Simulation summary

r2SCAN+D3(BJ) predicts that TePCl [P3m1] has a volume of 24.7 Å³/atom.
GLLB-SC predicts that SnPt<sub>3</sub>S<sub>8</sub> [C2/m] has a hole mass (harmonic mean over directions) of 1.308 m_e.
N12 predicts that InGa<sub>3</sub>As<sub>2</sub>Sb<sub>2</sub> [Pmm2] has a volume of 26.9 Å³/atom.
rev-vdW-DF2 gives Sn<sub>2</sub>ZnO<sub>3</sub> [P2<sub>1</sub>/m] a volume of 18.0 Å³/atom.
DFT-LDA predicts that SrCaCu<sub>4</sub>O<sub>4</sub> [I-4m2] ([100], [001] shear strain component = +4.5%) (remark: doubtful: the cells may differ in a second way, such as a distortion that only some of them made, so their differences needn't come from the stated change) has a mean electron mass of 0.47 m_e.
r2SCAN meta-GGA gives Ag2Cu3CoSn2 [Pm] a volume of 15.3 Å³/atom.
optPBE-vdW gives BeCd<sub>6</sub>Te<sub>7</sub> [R3] a volume of 34.2 Å³/atom.
HSE06 hybrid DFT gives TiNbCo<sub>5</sub>Pt [Pmm2] a density of states within about 0.2 eV of the Fermi level of 0.359 states/eV per atom.
DFT-LDA predicts that Hf<sub>2</sub>CoSi<sub>2</sub> [C2/m] (remark: doubtful: it includes the strain energy of another functional's geometry) has an energy of formation of -0.95 eV/atom.
MACE-MPA-0 (machine-learned potential) predicts that Hf3Fe4Sn [R-3m] has a volume of 15.2 Å³/atom.
PBE0 gives KRhSe<sub>2</sub> [R-3m] a volume of 22.7 Å³/atom.
r2SCAN+rVV10 gives NaLiMnS<sub>2</sub> [Cm] an energy of formation of -1.38 eV/atom.